Computed values

CdGa₄Sb₄Se in R3m, No. 160 was studied in r2SCAN+rVV10, where its volumetric mass density equals 5.59 g cm⁻³, its decomposition energy (negative if stable) equals 7 meV per atom and its E_coh equals 3.04 eV/atom.
Interstitial Mg in HgCdSeS in R3m was studied in the study of a defect (r2SCAN, against HSE06's band edges), where its formation energy of the defect with the Fermi level at mid-gap, under growth conditions that favour it equals 0.51 eV and its interstitial formation energy at mid-gap (elemental reference) equals -2.23 eV.